compound & system & functional & Cu 2p3/2 core-level binding energy relative to E$_F$ (calibrated against one experimental peak) [eV] & Cu 2p3/2 binding energy shift relative to the substrate peak [eV] & initial-state term of ΔE$_B$(Cu 2p3/2) relative to the substrate line [eV] & final-state (screening) contribution to the Cu 2p3/2 binding energy shift from the substrate line [eV] \\
\hline
bare (111)-oriented copper surface & surface Cu atom (bonded to 9 Cu, and to N of the adsorbate; 0.1 Å above the adsorbate-free surface's top heavy atom; one of 3 alike) beside adsorbed atomic N, coverage 1.14 per nm² & r2SCAN ΔSCF on r2SCAN+rVV10 geometries & 932.76 & -0.04 & 0.38 & -0.42 \\